With r²SCAN+U, we obtain for Ba$_2$MoO$_4$ in Immm, No. 71 a partial DOS of Ba 5d states at E$_F$ per eV and Ba atom of 0.019, a partial DOS of Mo 4d states at E$_F$ per eV and Mo atom of 0.45 and a partial DOS of O 2p states at E$_F$ per eV and O atom of 0.061. Calculations on Ni$_5$Ge$_3$ in C2/c, No. 15 with r2SCAN yield a partial DOS of Ni 3d states at E$_F$ per eV and Ni atom of 0.65, a partial DOS of Ge 4s states at E$_F$ per eV and Ge atom of 0.039 and a partial DOS of Ge 4p states at E$_F$ per eV and Ge atom of 0.32.